LaCuP2 in I-4m2; RPA@r²SCAN (remark: doubtful: it includes the strain energy of another functional's geometry); energy of formation -0.9 eV/atom
IrMoGeSi in No. 65; SevenNet-l3i5 (machine-learned potential); energy of formation -0.3 eV/atom
BiCdBaK2Sb in No. 24; HSE06 hybrid DFT; energy of formation -0.6 eV/atom
ZrNbMo2N4 in Pmm2; r2SCAN meta-GGA; energy of formation -1.0 eV/atom
In2CuAg in No. 38; r²SCAN+SOC; energy of formation 0.0 eV/atom
CdIn2F4 in No. 139; DFT-LDA; energy of formation -2.1 eV/atom
WV2HfO10 in No. 75; DFT-LDA (remark: doubtful: it includes the strain energy of another functional's geometry); energy of formation -2.8 eV/atom
CdScNaF6 in No. 143; BLYP; energy of formation -3.3 eV/atom
AsSeBr in No. 160; PET-OMat-S+D3(BJ) (machine-learned potential); energy of formation -0.4 eV/atom
SnAgBaNaTeS3 in No. 1; DFT (PBEsol); energy of formation -0.9 eV/atom
Al3Pt2Mo2Ti in No. 99; r2SCAN meta-GGA; energy of formation -0.6 eV/atom
Zr3GeSn2 in No. 156; HSE06 hybrid DFT; energy of formation -0.1 eV/atom
Ru2LaSi2N in No. 139; DFT (PBEsol); energy of formation -1.0 eV/atom
CaKI2Br in No. 63; mBEEF; energy of formation -2.0 eV/atom
Cu2Sr4N in No. 139; optB88-vdW (remark: doubtful: it includes the strain energy of another functional's geometry); energy of formation -0.3 eV/atom
CdZn2S3 in Imm2; DFT (PBEsol); energy of formation -0.8 eV/atom
RbNa5P2 in P3m1; DFT-LDA (remark: doubtful: it includes the strain energy of another functional's geometry); energy of formation -0.3 eV/atom
Cd2Mg2KAs3 in No. 166; PBEsol+D3(BJ); energy of formation -0.4 eV/atom
GaRu2Sc in No. 225; DFT (PBEsol); energy of formation -0.4 eV/atom
Ba4SiGe in No. 166; r2SCAN meta-GGA; energy of formation -0.5 eV/atom
Li2TeI6 in No. 162; optB88-vdW; energy of formation -1.1 eV/atom
Cu2GeSSe2 in No. 36; r2SCAN meta-GGA; energy of formation -0.3 eV/atom
Ag4Pd4Ge in I4/mmm; r2SCAN meta-GGA; energy of formation -0.1 eV/atom
quaternary Heusler CrFeCoGa in F-43m; r2SCAN meta-GGA; energy of formation 0.1 eV/atom
GaMoNbSc in No. 99; r2SCAN meta-GGA; energy of formation -0.3 eV/atom
IrPdSi2 in Pmc21; r²SCAN+rVV10; energy of formation -0.7 eV/atom
Sn2ZnBeAs4 in No. 82; MACE-MPA-0 (machine-learned potential); energy of formation -0.2 eV/atom
SnNi6Sb in No. 187; RPA@r²SCAN; energy of formation -0.2 eV/atom
W3VN4 in P3m1; DFT (PBEsol); energy of formation -0.4 eV/atom
Al2Ga5PAs6 in No. 160; PET-OMAD-S+D3(BJ) (machine-learned potential); energy of formation -0.3 eV/atom
Ga2Al4P3Bi3 in No. 115; AM05; energy of formation -0.1 eV/atom
Co3CaSr2Si6 in No. 12; DFT (PBEsol); energy of formation -0.6 eV/atom